| compound | symmetry | functional | shear modulus (VRH average) [GPa] | Hill-averaged Young's modulus [GPa] | c11 [GPa] | c12 [GPa] | c44 [GPa] |
|---|---|---|---|---|---|---|---|
| CsK2P | Fm-3m, #225 | PBEsol | 8.80 | 22.59 | 26.52 | 12.72 | 10.36 |